First-principles data

Task: estimate the DFT (r2SCAN) result for Ge<sub>2</sub>Pd<sub>2</sub>Tb (space group I4/mmm).
Answer: real part of the dielectric constant at a wavelength of 633 nm -4.4 and imaginary part of the dielectric constant at a wavelength of 633 nm 10